compound  space group  method  remark  energy relative to the composition-weighted average of Cd₄HgSSe₄ and Mg₄HgSSe₄ in their R3m forms [meV atom⁻¹]
Mg₃Cd₅Hg₂S₂Se₈  Pm  LDA  doubtful: it includes the strain energy of another functional's geometry  7.592